DFT results

PBE predicts that rock-salt TiN (Fm-3m) has a B$_0$ of 276 GPa. As measured, TiN (Fm-3m) has a bulk modulus of 318 GPa (rock-salt).

PBE+D3(BJ) predicts that PbH2 (P42/mnm) (at 16 GPa) has a volume of 11.6 Å^3/atom.

PET-OMat-S (machine-learned potential) predicts that CoFe$_2$Ni (P4/mmm) (+2% biaxial strain in the (001) plane) has an energy difference ΔE with respect to the unstrained lattice of 6.516 meV per atom and an average in-plane stress (tensile positive) of 4.747 GPa.

rigid-ion Morse (force field) predicts that Mg$_2$O$_6$SiTi (R3) (+3% uniaxial strain along [0001]) has a frequency of the lowest Γ-point optical mode (negative values denote imaginary frequencies) of 181.4 cm-1.

r2SCAN predicts that ordered Ge$_{0.5}$Si$_{0.5}$O$_2$ (I$\bar{4}$) has an effective mass of electrons of 0.55 mₑ.

PBEsol predicts that Ba$_2$O$_6$SnTi (Fm$\bar{3}$m) (-2% uniaxial strain along [001]) has a volume of 13.2 Å^3/atom.

PBEsol predicts that Ag$_2$CrO$_4$ (Cmcm) has a unit-cell edge length a of 5.993 angstrom, a lattice parameter b of 9.140 angstrom, a lattice constant c of 6.872 angstrom, a density ρ of 5.853 g cm⁻³ and a mean nearest-neighbour distance of 1.824 angstrom. In experiments on Ag2CrO4 (Pnma), the density is 5.625 g/cm³ (298 K).

SevenNet-0 (machine-learned potential) predicts that tetragonal As$_2$BaNi$_2$ has a volume of 20.4 Å^3/atom.

PW91 gives ordered AlAs$_{0.5}$Sb$_{0.5}$ (P3m1) a hole conductivity effective mass (directional harmonic mean) of 0.227 mₑ.

MACE-MPA-0 (machine-learned potential) gives GeHfO$_4$ (Pmn2$_1$) (remark: without LO-TO splitting) a highest optical phonon frequency at Γ of 875 cm-1.

PET-OMat-S (machine-learned potential) gives Ba2YCu3O8 (P4/mmm) (+1% biaxial strain in the (001) plane) a volume of 12.9 Å^3/atom.

MACE-MPA-0 (machine-learned potential) gives ordered In$_{0.5}$Ga$_{0.5}$Sb (P3m1) a frequency of the lowest Γ-point optical mode (negative values denote imaginary frequencies) of 42.86 cm-1.

PBEsol gives HfSnO4 (R-3m) (at 20 GPa) a volume of 10.0 Å^3/atom.

HSE06@PBE gives As$_2$PbS$_4$ (Pnma) (-2.25% uniaxial strain along [001], other dimensions held) a calculated E$_g$^dir of 1.523 eV.

PBE gives Pb2ZrHfO6 (P4mm) (on the lattice of Pb2ZrTiO6) a mean nearest-neighbour distance of 2.112 angstrom and an average distance from the Hf site to the atoms in its nearest-neighbour shell of 1.963 angstrom.

PBEsol gives HfO$_8$TiZr$_2$ (C222) (+2.4% biaxial strain in the (001) plane) a calculated E$_g$ of 3.03 eV.